Simulation summary

monoclinic ZrO2 (space group P21/c), Al on Zr's site next to Si on Zr's site, in its lowest form at each charge; DD-r2SCAN (remark: not checked against measurements); ΔV$_{rel}$ (q = -1, E$_{F}$ = E$_{V}$): -3.3 Å3; Ω$_{rel}$ for q = -1 with E$_{F}$ at the conduction-band minimum: -3.6 Å3; dE_f/dε_∥ ((001) biaxial strain, tension positive, charge state -1, E$_{F}$ = E$_{VBM}$): 320 meV/%; strain derivative of the defect formation energy under uniaxial tension along [100], charge state -1, Fermi level at the VBM: 56 meV/%
ordered Hf$_{0.5}$Zr$_{0.5}$O$_{2}$ (space group Pc), silicon at the hafnium position next to tungsten at the hafnium position, chemically ordered alloy, most stable configuration at every charge state; r²SCAN (remark: not checked against measurements); ΔV$_{rel}$ (q = +2, E$_{F}$ = E$_{V}$): -4.1 Å3; Ω$_{rel}$ for q = +2 with E$_{F}$ at the conduction-band minimum: 0.1 Å3; dE_f/dε_∥ ((001) biaxial strain, tension positive, charge state +2, E$_{F}$ = E$_{VBM}$): -49 meV/%; strain derivative of the defect formation energy under uniaxial tension along [100], charge state +2, Fermi level at the VBM: -117 meV/%
β-gallia (space group C2/m), hafnium at the gallium position next to the oxygen self-interstitial, minimum-energy configuration at every charge state; r²SCAN (remark: the pair may not be bound; not checked against measurements); ΔV$_{rel}$ (q = +2, E$_{F}$ = E$_{V}$): 14.8 Å3; Ω$_{rel}$ for q = +2 with E$_{F}$ at the conduction-band minimum: 29.2 Å3
ditantalum nitride (space group P$\bar{3}$1m), helium interstitial, another low-energy site, He with 4 Ta and 1 N neighbors, 1.72 Å from the nearest ideal Ta lattice position; r²SCAN (remark: rough, from a coarse k-mesh); relaxation volume ΔV$_{rel}$: 4.6 Å3